First-principles data

SiF3 adsorbed on Si-terminated HfSi(210) (axes b < c < a); rev-vdW-DF2; minimum bond length from adsorbed-species fluorine to surface hafnium: 2.35 Å; minimum bond length from adsorbed-species silicon to surface hafnium: 2.62 Å; longest F-Si bond length in the adsorbate: 1.74 Å
SiF₄/monoclinic HfO₂(001) adsorption system, bare surface, coverage 0.95 per nm², intact; r2SCAN+rVV10 (remark: the surface is metastable, as it has a lower form; at best metastable, as a reacted form is lower in r2SCAN+rVV10; a bond of the surface opens); min. d(F–Hf), adsorbate F to surface Hf: 2.20 Å; min. d(Si–O), adsorbate Si to surface O: 1.64 Å; largest Δr(Si–F) upon adsorption: 0.163 Å